Computed values

DFT (PBEsol) gives AuCuSn (I4mm) a phonon-limited resistivity at 300 K of 13 μΩ cm.